Cu₂La₆Zn (No. 71); r2SCAN; average partial charge on lanthanum by Bader partitioning: 0.73 e; average partial charge on copper by Bader partitioning: -1.40 e; average partial charge on zinc by Bader partitioning: -1.59 e
Br₁₂Fr₅Sb₂ (No. 12); r²SCAN+rVV10; average partial charge on francium by Bader partitioning: 0.87 e; average partial charge on antimony by Bader partitioning: 1.47 e; average partial charge on bromine by Bader partitioning: -0.61 e
LaRh₆Y₅ (No. 71); r2SCAN; average partial charge on lanthanum by Bader partitioning: 1.28 e; average partial charge on yttrium by Bader partitioning: 1.62 e; average partial charge on rhodium by Bader partitioning: -1.56 e
C₂₀H₃₄N₄O₁₈U₂ (No. 2); r²SCAN+rVV10; average partial charge on nitrogen by Bader partitioning: -1.08 e; average partial charge on hydrogen by Bader partitioning: 0.15 e; average partial charge on uranium by Bader partitioning: 3.10 e; average partial charge on carbon by Bader partitioning: 0.70 e; average partial charge on oxygen by Bader partitioning: -1.18 e
C₁₂H₁₀O₁₂Pb₃ (No. 15); r²SCAN+rVV10; average partial charge on lead by Bader partitioning: 1.49 e; average partial charge on hydrogen by Bader partitioning: 0.06 e; average partial charge on carbon by Bader partitioning: 0.85 e; average partial charge on oxygen by Bader partitioning: -1.27 e
IrLiO₈S₂ (No. 12); r2SCAN; average partial charge on lithium by Bader partitioning: 0.93 e; average partial charge on iridium by Bader partitioning: 1.63 e; average partial charge on sulfur by Bader partitioning: 4.06 e; average partial charge on oxygen by Bader partitioning: -1.33 e
CuFe₂Pt (No. 65); r2SCAN; average partial charge on iron by Bader partitioning: 0.53 e; average partial charge on platinum by Bader partitioning: -0.97 e; average partial charge on copper by Bader partitioning: -0.09 e
LaPd4Sb (Cmmm); r2SCAN; average partial charge on lanthanum by Bader partitioning: 1.68 e; average partial charge on palladium by Bader partitioning: -0.46 e; average partial charge on antimony by Bader partitioning: 0.16 e
Cs₃S₄U (No. 65); r²SCAN+rVV10; average partial charge on cesium by Bader partitioning: 0.79 e; average partial charge on uranium by Bader partitioning: 2.18 e; average partial charge on sulfur by Bader partitioning: -1.14 e
Sc2Pd5Cu (Pbam); r2SCAN; average partial charge on scandium by Bader partitioning: 1.64 e; average partial charge on palladium by Bader partitioning: -0.64 e; average partial charge on copper by Bader partitioning: -0.08 e
K2BaI4 (C2/m); r²SCAN+rVV10; average partial charge on potassium by Bader partitioning: 0.84 e; average partial charge on barium by Bader partitioning: 1.51 e; average partial charge on iodine by Bader partitioning: -0.80 e
Te2S3Cl (P-1); r²SCAN+rVV10; average partial charge on tellurium by Bader partitioning: 1.01 e; average partial charge on sulfur by Bader partitioning: -0.47 e; average partial charge on chlorine by Bader partitioning: -0.60 e
LiNb₃O₈ (lithium triniobate) (No. 15); r2SCAN; average partial charge on lithium by Bader partitioning: 0.92 e; average partial charge on niobium by Bader partitioning: 2.88 e; average partial charge on oxygen by Bader partitioning: -1.19 e
CrFeGeV (No. 216); r2SCAN; average partial charge on vanadium by Bader partitioning: 0.83 e; average partial charge on chromium by Bader partitioning: 0.23 e; average partial charge on iron by Bader partitioning: -0.46 e; average partial charge on germanium by Bader partitioning: -0.60 e
BaS₄SiSn (No. 11); r²SCAN+rVV10; average partial charge on barium by Bader partitioning: 1.53 e; average partial charge on tin by Bader partitioning: 1.13 e; average partial charge on silicon by Bader partitioning: 2.72 e; average partial charge on sulfur by Bader partitioning: -1.34 e
Cr₂Rb₃S₆Sc (No. 12); r2SCAN; average partial charge on rubidium by Bader partitioning: 0.79 e; average partial charge on scandium by Bader partitioning: 1.89 e; average partial charge on chromium by Bader partitioning: 1.44 e; average partial charge on sulfur by Bader partitioning: -1.19 e
IrNi₈Sc₃ (No. 160); r2SCAN; average partial charge on scandium by Bader partitioning: 1.56 e; average partial charge on nickel by Bader partitioning: -0.46 e; average partial charge on iridium by Bader partitioning: -0.99 e
ordered In₀.₅Al₀.₅N (No. 26); r2SCAN; average partial charge on indium by Bader partitioning: 1.54 e; average partial charge on aluminum by Bader partitioning: 2.48 e; average partial charge on nitrogen by Bader partitioning: -2.01 e
EuNiF5 (C2/c); r²SCAN+U; average partial charge on europium by Bader partitioning: 2.30 e; average partial charge on nickel by Bader partitioning: 1.53 e; average partial charge on fluorine by Bader partitioning: -0.77 e
C₉H₂₀Br₄ClN (No. 82); r²SCAN+rVV10; average partial charge on carbon by Bader partitioning: 0.09 e; average partial charge on hydrogen by Bader partitioning: 0.05 e; average partial charge on nitrogen by Bader partitioning: -1.00 e; average partial charge on bromine by Bader partitioning: -0.01 e; average partial charge on chlorine by Bader partitioning: -0.66 e
BiCl₆CsK₂ (No. 15); r²SCAN+rVV10; average partial charge on cesium by Bader partitioning: 0.87 e; average partial charge on potassium by Bader partitioning: 0.87 e; average partial charge on bismuth by Bader partitioning: 1.75 e; average partial charge on chlorine by Bader partitioning: -0.73 e
Ga₈Ge (No. 69); r2SCAN; average partial charge on gallium by Bader partitioning: 0.03 e; average partial charge on germanium by Bader partitioning: -0.22 e
PdPtBi6 (C2/m); r²SCAN+rVV10; average partial charge on palladium by Bader partitioning: -0.52 e; average partial charge on platinum by Bader partitioning: -0.86 e; average partial charge on bismuth by Bader partitioning: 0.23 e
AsSe6IF6 (P2/c); r²SCAN+rVV10; average partial charge on arsenic by Bader partitioning: 3.26 e; average partial charge on selenium by Bader partitioning: 0.14 e; average partial charge on iodine by Bader partitioning: 0.17 e; average partial charge on fluorine by Bader partitioning: -0.71 e